Computed values

At the PBEsol ΔSCF on r2SCAN+rVV10 geometries level, a surface Mo atom (bonded to 10 Mo, and to 2 C of the adsorbate; 0.1 Å above the adsorbate-free surface's top heavy atom) beside intact adsorbed 1,3-dimethylimidazol-2-ylidene on bare Mo(110) (coverage 0.89 per nm²) (remark: its lab check passed, but had no case like this) shows a Mo 3d5/2 core-electron binding energy (CEBE) from EF on a scale anchored to one measured line of 227.77 eV and a Mo 3d5/2 CLS relative to the substrate component of -0.12 eV.